How well do first-principles methods describe tetragonal LiYO2?

Lattice constant c: calculated: r2SCAN meta-GGA 10.38 Å; HSE06 hybrid DFT 10.51 Å; GGA-PBEsol 10.33 Å | measured: 10.3 Å (tetragonal, powder, metastable, quenched from above 900 C)
Lattice constant a: calculated: HSE06 hybrid DFT 4.403 Å; GGA-PBEsol 4.407 Å; r2SCAN meta-GGA 4.427 Å | measured: 4.44 Å (tetragonal, α-LiFeO2 type, X-ray diffraction)